At the DFT-r2SCAN level, gold-197 Mössbauer spectra of Au1 Sm1 Sn1 in P6<sub>3</sub>mc shows an Au quadrupole splitting of 0.60 mm/s, an EFG V<sub>zz</sub> (Au) of 5.70 ×10²¹ V/m² and a η<sub>Q</sub>(Au) of 0.00.